Calculations on the aqueous oxidation of the Ge-Ge bond of GeH-Ge at a corner of a ten-atom cage cut from germanium and capped with H, as on a (111) face (a cluster model of germanium) by H2O2 (3 further explicit waters, etchant at 1 mol/L, one-step oxidation) with ωB97M-V/C-PCM//B3LYP-D4 (remark: this method missed its lab check; probably too high, as this functional overestimates saddles with a long O-O bond) yield a relative Gibbs energy of the TS referenced to separated reactants (2 Ge-O bonds formed, Ge-Ge bond broken, O-O bond broken, 4 H transferred, 25 °C) of 179.2 kJ/mol. With PBE0-D3(BJ)/SMD//B3LYP-D4, we obtain for the aqueous-phase hydrolysis of the Sn-O linkage by water in the Sn(OH)-OSnOH cluster representing SnO (hydrolyzed in pure water, 3 more waters included explicitly) (remark: this method missed its lab check; no saddle was found, so a constrained structure stands in for it; includes the metal's uptake of water; the metal may hold too few waters; forms with a further bridge, which can be much lower, were left out) a Gibbs free energy of activation for Sn–O bond cleavage at 25 °C relative to the separated reactants of -51.6 kJ/mol. Calculations on the reaction of HBr with GeH2(OH)–SeGeH3 (model compound for GeSe) that cleaves the Ge–Se linkage in aqueous solution (with 3 extra waters treated explicitly, 1 mol L⁻¹ preassembled etchant, direct pathway involving no adduct) with LC-ωPBE-D3(BJ)/SMD//B3LYP-D4 (remark: this method missed its lab check; the vibrations don't confirm a saddle) yield a Gibbs free energy of the transition state (Ge–Br formation, Ge–Se cleavage) relative to the separated reactants at 25 °C of 66.7 kJ/mol. With ωB97M-V/C-PCM//B3LYP-D4, we obtain for the aqueous oxidation of the Ge-Si bond of GeH2(SiH3)-SiH3 (a cluster model of SiGe) by H2O2 with HCl (3 further explicit waters, etchant at 1 mol/L, its parts already together, one-step oxidation) (remark: this method missed its lab check) a relative Gibbs energy of the TS referenced to separated reactants (Ge-O forms, Si-O forms, Ge-Si breaks, O-O breaks, 2 H transfers, 25 °C) of 139.0 kJ/mol. Calculations on the splitting of the Ge-H bond of the SiGe model compound GeH2(SiH3)-H by the F⁻ anion in water (explicit solvation by 3 extra waters, 1 molar etchant, direct channel, not via an adduct) with ωB97M-V/SMD//B3LYP-D4 (remark: this method missed its lab check) yield a Gibbs energy of the transition state relative to the separated reactants (Ge-F forms, Ge-O forms, Ge-H breaks and H transfer, 25 °C) of 169.9 kJ/mol. With ωB97M-V/C-PCM//B3LYP-D4, we obtain for aqueous NH3-assisted H2O2 oxidation of the Ge-H bond of Ge(SiH3)3-H, a cluster model for SiGe (3 additional explicit water molecules, 1 M preassociated etchant, single-step oxidation) (remark: this method missed its lab check; probably too high, as this functional overestimates saddles with a long O-O bond) a free-energy barrier relative to infinitely separated reactants, Ge-O forms, H-O forms, Ge-H breaks, O-O breaks, H transfer, 25 °C of 166.9 kJ/mol. Calculations on the cleavage of the Si–Br bond in the Si(SiH3)3–Br cluster model of halogen-etched silicon by OH⁻ in aqueous solution (no extra explicit H2O, [etchant] = 1 M, direct route, no adduct) with PBE0-D3(BJ)/SMD//B3LYP-D4 (remark: this method missed its lab check; no saddle was found, so a constrained structure stands in for it; with so few waters the separated reactants lie too high, so the etchant seems too reactive) yield a Gibbs free energy of the transition state (Si–O formation, Si–Br cleavage) relative to the separated reactants at 25 °C of 21.7 kJ/mol. Calculations on aqueous In-O scission with OH⁻ as the etching species (InF2(H2O)-OIn(OH)2(H2O) cluster for In2O3) (reactants plus 3 explicit H2O, etchant conc. 1 M, hydrolysis route) with PBE0-D3(BJ)/SMD//B3LYP-D4 (remark: this method missed its lab check; includes the metal's uptake of water; the metal may hold too few waters; forms with a further bridge, which can be much lower, were left out) yield a Gibbs free energy of activation for In–O bond cleavage at 25 °C relative to the separated reactants of -50.1 kJ/mol. With ωB97M-V/SMD//B3LYP-D4, we obtain for oxidation of the Ge-H bond of GeH2(GeH3)-H (Ge cluster model) by H2O2(aq) with NH3(aq) (3 additional explicit water molecules, 1 M preassociated etchant, single-step oxidation) (remark: this method missed its lab check; probably too high, as this functional overestimates saddles with a long O-O bond) a free-energy barrier relative to infinitely separated reactants, Ge-O forms, H-O forms, Ge-H breaks, O-O breaks, H transfer, 25 °C of 160.1 kJ/mol. Calculations on Cd–Se bond scission in Cd(OH)(H2O)2-SeH, a molecular model of CdSe, via acidic hydrolysis with H3O⁺ in water (reactants plus 3 explicit H2O, etchant conc. 1 M, hydrolysis route) with PBE0-D3(BJ)/SMD//B3LYP-D4 (remark: this method missed its lab check; a structure keeps a stray imaginary mode; includes the metal's uptake of water; the metal may hold too few waters) yield a Gibbs energy of the transition state relative to the separated reactants (2 Cd-O bonds form and Cd-Se breaks, 25 °C) of 6.6 kJ/mol. Calculations on the aqueous cleavage of the Al-O bond of Al(OH)2(H2O)-OSi(OH)3 (a cluster model of a silicate of Al) by water (helped by NH3) (reactants plus 3 explicit H2O, etchant conc. 1 M, hydrolysis route) with LC-ωPBE-D3(BJ)/SMD//B3LYP-D4 (remark: this method missed its lab check; includes the metal's uptake of water; the metal may hold too few waters; forms with a further bridge, which can be much lower, were left out) yield a ΔGTS (relative to separated reactants, Al-O breaking, H transfer, T = 25 °C) of 28.8 kJ/mol.